Calculated properties

Calculations on the reaction NH3(g) → NH2* + H* (dissociative adsorption) at facing atoms of two dimer rows (bare Si and bare Si) on bare Si(001) slab with 2×1 surface periodicity (calculated in a cell of 2.36 square nanometers) with RPBE//r2SCAN+rVV10 (remark: r2SCAN+rVV10 missed its lab check on barriers; the path was followed in a higher electronic state) yield an energy barrier relative to the adsorbed reactants of 1.20 eV, a relative energy of the TS (separated reactants = 0) of 0.11 eV and a reverse barrier height of 1.49 eV.
Calculations on the gas-phase reaction SiH3Cl → SiHCl + H2 with ωB97M-V//PBE0-D3(BJ) (remark: this method missed its lab check) yield a ΔH^‡(298 K), single step of 261.2 kJ mol⁻¹, a ΔG^‡ for one step at 298 K, 1 bar of 256 kJ mol⁻¹, a ΔG^‡ for one step at 500 K, 1 bar of 253 kJ mol⁻¹ and a ΔG^‡ for one step at 700 K, 1 bar of 250 kJ mol⁻¹.
With PBEsol ΔSCF on r2SCAN+rVV10 geometries, we obtain for a Cl atom (in BCl2; bonded to B, and to Rh of the surface; one of 2 alike) of reacted BCl3 (split into BCl2 (on Rh) and Cl (on Rh)) on bare Rh(111) surface (at a coverage of 1.01/nm²) (remark: its lab check passed, but had no case like this; other products may be lower) a BE(Cl 2p3/2) relative to the Fermi edge with single-line experimental calibration of 198.85 eV.
Calculations on a defect pair of substitutional carbon on the oxygen site and substitutional gallium on the silicon site (C_O–Ga_Si) in low quartz (silicon dioxide) (charge 0, spin 1/2, about C1 symmetry, nucleus: O with 1 Si at 1.60 Å and 1 Ga at 1.77 Å, 3.08 Å from the atom with the most spin) with PBEsol on HSE06 geometries yield an isotropic hyperfine interaction with the oxygen-17 nucleus of -3.42 MHz, a ¹⁷O anisotropic hfi parameter (A∥ − a)/2 of -1.90 MHz, a ¹⁷O quadrupole coupling constant of -4.45 MHz and an integrated spin magnetization in the atom's Voronoi volume of 0.011 electrons.
Calculations on wurtzite ZnO with Mg on 8.33% of the cation sites (stress-free, one quasi-random Zn44Mg4O48 cell) with r2SCAN+rVV10 yield a mean atomic charge of Zn from Bader analysis of 1.29 e, a mean atomic charge of Mg from Bader analysis of 1.74 e and a mean atomic charge of O from Bader analysis of -1.32 e.
With r2SCAN + Boltzmann transport with a constant mean free path, we obtain for Ti₂InN MAX phase (relaxed using the r2SCAN functional) (remark: this method missed its lab check) an ordinary Hall coefficient R0 at 295 K in a weak field parallel to a (negative for electron-like carriers) of -3.16 ×10⁻¹⁰ m³/C, a low-field ordinary RH (295 K, H ∥ c) of -3.97 ×10⁻¹⁰ m³/C and an ordinary ⟨RH⟩ (295 K, B → 0, orientation average) of -3.43 ×10⁻¹⁰ m³/C.
Calculations on the asymmetric 19.1° tilt grain boundary about [111], (-1 5 -4)/(-1 2 -1) in fcc Cu with r2SCAN (remark: a lower structure may exist; may depend on the cell's size) yield a largest Voronoi-vertex distance to the nearest nucleus of 1.95 Å.
Calculations on an In atom (bonded to 6 O; to 5 O without the defect; 2.81 Å from the defect) at interstitial H (charge -1; as a hydroxyl; nearest metals Zn at 2.7 Å, Ga at 2.7 Å, Zn at 2.7 Å, In at 2.8 Å and In at 3.0 Å) in amorphous InGaZnO_x (In/Ga/Zn molar ratio 4/2/3) with LAK on r2SCAN geometries (remark: such values missed their lab check, which had only other elements; a learned potential made the glass; metals trap two of the electrons, and in HSE06 such forms are almost never as stable as charge +1; includes a lasting rearrangement of the glass; the sign means little, as η is near 1) yield a ¹¹⁵In NQCC (C_Q) of -133 MHz.
With r2SCAN on r2SCAN+rVV10 geometries, we obtain for a C atom (bonded to 2 H, N and C; one of 2 alike) of intact adsorbed SiH3(NEt2) on bare NiAl(110) surface (at a coverage of 1.08/nm²) (remark: the hole is probably overscreened in this small cell) a Bader charge of C with the core hole (hole charge included) of -0.76 e and a number of electrons gained by the adsorbate on core-hole formation from Bader analysis, which overestimates the charge transfer of 0.48.
Calculations on MoCl5 adsorbed on a full inhibitor layer of trimethylamine (bound by NMe3 → C3H8N* + ½ H2; 3.3 per nm²) on pristine Mo(110) (in-plane cell area 1.54 nm², pressure of the gas 10 Pa) with transition-state theory on optB88-vdW//r2SCAN+rVV10 (remark: not checked against measurements; the inhibitors move aside, over an unknown barrier; with estimated vibrations) yield a log10(θ) at adsorption-desorption equilibrium for the intact molecule, 400 °C, reactions ignored of 0.0.
Calculations on a recoiling Mg atom in MgO (space group Fm-3m) (bonded to 6 O, 184-atom cell at 0 K, kicked along [-1 -0.15 0.14], 12° from pointing at a bonded neighbour, on a line that passes 0.4 Å from the O atom 2.0 Å ahead, one trajectory after a recoil of 81 eV) with r2SCAN molecular dynamics yield a PKA displacement at t = 386.69 fs of 4.62 Å and a PKA displacement at t = 577.93 fs of 4.51 Å.
With HSE06 on r2SCAN+rVV10 geometries, we obtain for 12.5 cat.% La + 6.25 cat.% Ge co-doped tetragonal ZrO₂ (P42/nmc) with compensating O vacancies on 3.12% of O sites (zero external stress, random alloy modelled by one Zr₂₆La₄Ge₂O₆₂ SQS) (remark: the same calculation in r2SCAN+rVV10 missed its lab check; the polar phase is strongly distorted; a more distorted form of the stress-free polar phase is lower; the tetragonal cell is distorted, and is tetragonal only on average) a relative energy (polar Pca2_1 phase = 0) of -52.2 meV per formula unit.
With PBEsol + Boltzmann transport, we obtain for fluorite AuAl2(110) roughened by a half-monolayer strip of its own atoms between two straight steps (neighbouring steps ca. 12.0 Å apart, surface area 102 Å² per cell) (remark: the same calculation in r2SCAN missed its lab check on pure metals; the bare face reconstructs in this cell) a diffuse scattering fraction 1 - p (0 for specular scattering) of 0.480, a (ρ_film − ρ0)·t/2 for a thick film with two identical surfaces, averaged over current directions of 8.43 μΩ cm nm, a thick-film resistivity increase times thickness per surface for current along [1-10], parallel to the steps of 6.40 μΩ cm nm and a Δρ·d per surface (thick-film limit, current along [001], across the steps) of 10.50 μΩ cm nm.
Calculations on an O atom (neighbours Ga at 1.86 Å (which has 3 O), Ga at 1.90 Å (4 O), Zn at 2.15 Å (5 O), Zn at 2.22 Å (4 O); 2.67 Å from the defect) at an O vacancy (charge +1; the missing O was bonded to 1 In, 1 Ga and 2 Zn; nearest metals Ga at 1.9 Å, Zn at 2.0 Å, Zn at 2.3 Å, In at 2.8 Å and Ga at 3.5 Å) in amorphous InGaZnO_x (In/Ga/Zn molar ratio 1/3/6) with HSE06 on r2SCAN geometries (remark: a learned potential made the glass; this form is never the stable one in HSE06) yield a local s spin magnetization inside the PAW sphere of 0.008 electrons and a spin-up minus spin-down p occupancy of the atom's PAW sphere of 0.068 electrons.
With ωB97X-D3(BJ), we obtain for the gas-phase protolysis Ru(C2H5)Cp(CO)2 + HCOOH → Ru(C2H5)(HCOO)(CO)2 + CpH a distance between the Ru and C atoms of the reacting bond in the first reactant of 2.25 Å, a Ru–C Mayer bond order in the first reactant (reacting bond) of 1.82, a Hirshfeld partial charge on the Ru atom of the first reactant of 0.33 e, an internuclear distance of the reacting H–O bond in the second reactant of 0.97 Å and a H–O Mayer bond order in the second reactant (reacting bond) of 0.95.
With scalar-relativistic Hartree-Fock, we obtain for a two-atom system of uncharged Ni and Sr in free space (most stable electronic state found, E = 0 for the dissociated atoms) (remark: not checked against measurements) an interaction potential at an internuclear distance of 1.2 Å of 44.87 eV, an interaction potential at an internuclear distance of 1.3 Å of 29.67 eV, an interaction potential at an internuclear distance of 1.4 Å of 20.18 eV, an interaction potential at an internuclear distance of 1.5 Å of 14.33 eV, an interaction potential at an internuclear distance of 1.6 Å of 10.78 eV and an interaction potential at an internuclear distance of 1.8 Å of 7.242 eV.